Computed values

rhombohedral GeC in R-3m by WC → cell volume per atom 12.3 Å^3/atom
rhombohedral RhBaAs2 in R-3m by HSE → cell volume per atom 22.3 Å^3/atom
tetragonal PbSn2Si5 in P-42m, -0.75% uniaxial strain parallel to [001] by HSE → cell volume per atom 25.6 Å^3/atom
rhombohedral GaCd3La4 in R-3m by HSEsol+SOC → cell volume per atom 28.6 Å^3/atom
rhombohedral ZnK4Sb2 in R-3m by r²SCAN → cell volume per atom 42.8 Å^3/atom
trigonal Cs3Br2I in P-3m1 by GGA-PBEsol → cell volume per atom 49.5 Å^3/atom
tetragonal MgKRbGeO4 in I-4 by DFT-LDA → cell volume per atom 15.3 Å^3/atom
cubic GaIr2Ti in Fm-3m by HSE12 → cell volume per atom 14.2 Å^3/atom
monoclinic Au4V in C2/m by PET-OMat-S (machine-learned potential) → cell volume per atom 17.1 Å^3/atom
Cd2AlNO2 in Cmc21 by r²SCAN → cell volume per atom 13.8 Å^3/atom
tetragonal Bi4PbSnZnBe in I-4 by vdW-DF2 → cell volume per atom 37.8 Å^3/atom
orthorhombic In2RhIr in Pmmm by PET-MAD-S 1.6 (machine-learned potential) (remark: doubtful: it relaxed to a cell whose proportions differ from the given one's by over 8%) → cell volume per atom 16.7 Å^3/atom